## bare Ru(0001), reaction C8H20NSi* + H2O → SiMe2(nBu)(NMe2) + OH* at a full inhibitor layer of butyl(dimethylamino)dimethylsilane (bound by SiMe2(nBu)(NMe2) → SiC8H20N* + ½ H2; 1.9 per nm²), 1.57 nm² cell, gas at 10 Pa
transition-state theory on rev-vdW-DF2//r2SCAN+rVV10 results
remark: r2SCAN+rVV10 missed its lab check on layers' densities and losses
Arrhenius activation energy of the reaction from the adsorbed state (250 °C): 0.79 eV
log10 of the rate constant of the reaction from the adsorbed state in s⁻¹ (250 °C): 5.2
log10 of the reverse rate constant in s⁻¹ (250 °C): 6.3
Arrhenius activation energy of desorption of the gaseous product (250 °C): 0.87 eV
log10 of the rate constant of desorption of the gaseous product in s⁻¹ (250 °C): 10.9
log10 of the reaction probability per collision (250 °C): -8.7